Simulation summary

formula, space group, system, method, remark, result
beta-silicon nitride, -, "Siᵢ, μ_tot(q = -2) = 0 μB, μ_tot(q = -3) = 1 μB", HSE06, such energies were too low in their lab check, vertical photoionization energy (electron release from charge -3) 2.24 eV; vertical emission energy if radiative (hole capture at charge -3) 3.53 eV
amorphous SiO2 with 4.1 OH per nm², -, "reaction O-H* + SiH(NMe2)3 → O-Si(NMe2)3* + H2 (SiH(NMe2)3 = tris(dimethylamino)silane), 1.45 nm² cell", r2SCAN+rVV10, one patch of a glass that a learned potential made; the slab has a lower form, "H-H distance at the transition state (a bond that the reaction forms) 0.77 Å; Si-O distance at the transition state (a bond that the reaction forms) 3.69 Å; H-O distance at the transition state (a bond that the reaction forms) 1.40 Å; O-H distance at the transition state (a bond that the reaction breaks, shorter of two) 1.05 Å; O-H distance at the transition state (a bond that the reaction breaks, longer of two) 2.00 Å; Si-H distance at the transition state (a bond that the reaction breaks) 2.19 Å"
one Cl atom on free-standing graphene with a six-atom hole (one ring) whose 6 rim atoms each carry one H, -, -, rev-vdW-DF2 on r2SCAN+rVV10 geometries, "r2SCAN+rVV10 missed the one such barrier measured; partly strain, at r2SCAN+rVV10's lattice constant", barrier to pass through the sheet from where it lands 1.54 eV; energy relative to the free atom (at the transition state for passing through) -0.19 eV; energy relative to ½ Cl2 (at the transition state for passing through) 1.23 eV
"bare Cu(100) following oxygen adsorption, 1.0 × 10¹⁴ cm⁻² O added", -, 1.01 nm² supercell, r2SCAN+rVV10, -, mean Bader charge (added O bonded to 4 Cu) -1.08 e; mean O-Cu bond length (added O bonded to 4 Cu) 1.965 Å
CH₂NC* → CH₂* + CN* on Si-terminated IrSi(011) (b < a < c), -, -, rev-vdW-DF2, not checked against measurements, reaction energy (each species adsorbed separately) 0.23 eV
HfO2 on GaAs(110), -, mean line of the regular O atoms inside the amorphous HfO2 in a stack, PBEsol ΔSCF on HSE06 geometries, one small model of the interface, "core-level O 1s binding energy (from the valence band maximum of GaAs, calibrated to one measured line) 531.20 eV"
electron-induced loss of a singly charged chlorine cation from gas-phase SiClBrI leaving neutral SiBrI and 2 free electrons, -, -, ωB97M-V//ωB97X-D3(BJ), not checked against measurements, thermochemical threshold energy at 0 K 15.81 eV
4H-silicon carbide, -, "Nᵢ, 4H polytype, charge +2, spin 1/2, about Cs symmetry, nucleus: Si with 4 C at 1.84 to 1.90 Å, 2.67 Å from the atom with the most spin", PBEsol on HSE06 geometries, the isotropic part lacks core polarization, isotropic ²⁹Si hyperfine coupling a -42.6 MHz; axial ²⁹Si hyperfine coupling b (A∥ = a + 2b) -12.6 MHz
alpha-gallium nitride, -, "Ni(Ga), best-case growth conditions for incorporation, μ_Ni = -0.66 eV and μ_Ga = -0.27 eV with the elemental standard states as zero", r2SCAN with HSE06 band edges, not checked against measurements, formation energy with Fermi level at valence band top (charge 0) 3.25 eV; formation energy with Fermi level at valence band top (charge -1) 5.37 eV; formation energy with Fermi level at valence band top (charge -2) 9.55 eV; formation energy with Fermi level in mid gap 3.25 eV
heavily titanium-doped β-Ga₂O₃ (C2/m) with dopants occupying 4.17% of the gallium sites (1.6×10²¹ atoms/cm³), -, "periodically repeated neutral dopants, site with 6 O neighbors and point symmetry m, r2SCAN lattice constants of the pristine host, no SOC", HSE06 on r2SCAN geometries, not checked against measurements, magnetic moment per dopant 1 μB; magnetic moment on Ti 0.88 μB; magnetic moment on Ti's neighbors -0.03 μB
amorphous In-Zn oxide (In:Zn = 5:1), -, "O atom (bonded to 4 In at 2.19 to 2.27 Å), defect-free, quenched sample 1", HSE06 on r2SCAN geometries, such values missed their lab check; a learned potential made the glass, quadrupole coupling C_Q of ¹⁷O 1.32 MHz
amorphous In-Ga-O with In:Ga = 1:1, -, "O atom (bonded to 1 In and 2 Ga; 3.98 Å from the defect) at interstitial H (charge +1; as a hydroxyl; nearest metals Ga at 2.4 Å, In at 2.6 Å, In at 2.6 Å, In at 2.9 Å and In at 3.2 Å)", HSE06 on r2SCAN geometries, such values missed their lab check; a learned potential made the glass, quadrupole coupling C_Q of ¹⁷O 6.20 MHz
gaseous Ru(PhEt)(chd), -, "name: (1,3-cyclohexadiene)(ethylbenzene)ruthenium", PBE0-D3(BJ)//ωB97X-D3(BJ), not checked against measurements, vertical ionization energy 6.65 eV; adiabatic ionization energy 6.08 eV
aqueous etch step in which OH⁻ breaks the Si-O bond of the Hf-silicate cluster Si(OH)₃-OHf(OH)₃, -, "3 extra explicit H2O, [etchant] = 1 M, associative pathway", ωB97M-V/SMD//B3LYP-D4, "this method missed its lab check; in ωB97M-V/SMD it lies below a neighboring minimum, so is no barrier from that side; includes the metal's uptake of water; the metal may hold too few waters; forms with a further bridge, which can be much lower, were left out", "Gibbs energy of the second transition state relative to the separated reactants (H transfer, 25 °C) -20.7 kJ/mol"
gas-phase dissociation Al(iBu)Cl2 → AlCl2 + iBu, -, -, CCSD(T)//ωB97X-D3(BJ), not checked against measurements, bond dissociation energy at 0 K 3.44 eV
anatase polymorph of TiO₂, -, "(100) film at +0.5% biaxial strain, space group Imma, the ideal anatase cell's axes, single domain at 0 K and fixed strain", LDA, the same calculation in r2SCAN+rVV10 missed its lab check, mean static permittivity 45.5; static permittivity normal to the film 50.5; static permittivity along a 50.5; static permittivity along b 58.2; static permittivity along c 27.8
hydroxylated monoclinic ZrO₂(1̄11) surface (4.5 bridging OH/nm²), -, "surface Zr atom (bonded to 6 O, and to F of the adsorbate; 1.5 Å below the adsorbate-free surface's top heavy atom) beside reacted XeF2 (split into Xe (with no bond to the surface) and 2 × F (on Zr)), θ = 0.75 nm⁻²", PBEsol ΔSCF on r2SCAN+rVV10 geometries, "its lab check passed, but had no case like this; its calibration, in a metal, may not carry over; other products may be lower; less sure for a transition metal in a compound", "core-level Zr 3d5/2 binding energy (from the vacuum level of the adsorbate-free surface, calibrated to one measured line) 185.66 eV"
"single Na atom on S-deficient freestanding monolayer 1T-PtS₂, with a closest pair of S atoms removed from the top and bottom surfaces", -, -, RPBE on r2SCAN+rVV10 geometries, not checked against measurements; the empty opening is metastable, barrier to pass through the sheet from where it lands 2.52 eV
bare Al(111), -, "Si atom (bonded to 2 H and 2 Cl, and to Al of the surface) of intact adsorbed SiH2Cl2, coverage 0.91 per nm²", r2SCAN ΔSCF on r2SCAN+rVV10 geometries, "its lab check passed, but had no case like this; partly dissociated, with a bond stretched by over 18%; at best metastable, as a reacted form is lower", "core-level Si 2p3/2 binding energy (from the Fermi level, calibrated to one measured line) 100.32 eV"
Si₄O₅N₂-on-silicon system with (001) substrate orientation, -, "N dangling bond (backed by two Si) (charge -1; 3.8 Å into the amorphous Si4O5N2 from the interface; nearest its centre are N at 0.0 Å, Si at 1.6 Å and Si at 1.6 Å) in a stack", PBEsol on HSE06 geometries, atoms' shifts narrowly missed their lab check; one small model of the interface, "initial-state N 1s binding-energy shift caused by the defect (one atom 2.9 Å from the defect's centre, the higher in value of 2 sorts there) -0.77 eV; initial-state O 1s binding-energy shift caused by the defect (one atom 3.3 Å from the defect's centre) -0.66 eV; initial-state Si 2p binding-energy shift caused by the defect (mean over 2 atoms 3.4 Å from the defect's centre) -0.71 eV; initial-state O 1s binding-energy shift caused by the defect (mean over 2 atoms 3.4 Å from the defect's centre) -0.67 eV; initial-state Si 2p binding-energy shift caused by the defect (one atom 3.5 Å from the defect's centre) -0.68 eV; initial-state Si 2p binding-energy shift caused by the defect (one atom 3.7 Å from the defect's centre) -0.48 eV"
removal of one neutral bromine atom from GeFBr₂⁺ in vacuum to leave GeFBr⁺, -, -, ωB97M-V//ωB97X-D3(BJ), not checked against measurements, dissociation energy at 0 K 2.99 eV
scandium trialuminide, Pm3̄m, "nickel diffusion by exchange with a vacancy, Al sublattice, paired with V_Al, rich limits at the elemental references or the onset of spontaneous vacancy formation, other compounds not considered", RPBE on r2SCAN geometries, the same calculation in r2SCAN missed its lab check; diffusion in real samples may be far faster, activation energy of diffusion with equilibrium vacancies (Al-rich) 2.52 eV; activation energy of diffusion with equilibrium vacancies (Sc-rich) 1.94 eV
ordered Ga₀.₁₂₅Al₀.₈₇₅N, Cm, "Mo(Ga), atomically ordered alloy, growth limit most favourable to defect formation, molybdenum and gallium chemical potentials of -0.16 and -0.27 eV, respectively, measured from the elements", r2SCAN with HSE06 band edges, not checked against measurements, formation energy with Fermi level at valence band top (charge +2) -1.88 eV; formation energy with Fermi level at valence band top (charge +1) -0.14 eV; formation energy with Fermi level at valence band top (charge 0) 3.76 eV; formation energy with Fermi level at valence band top (charge -1) 8.08 eV; formation energy with Fermi level at valence band top (charge -2) 13.18 eV; formation energy with Fermi level in mid gap 2.47 eV
the reaction cyclo[CH(CH2CH3)CH2CH2CH2CH2]* → cyclo[C(CH2CH3)CH2CH2CH2CH2]* + H* on Ru(0001), -, -, optB88-vdW//rev-vdW-DF2, not checked against measurements, reaction energy (each species adsorbed separately) 0.23 eV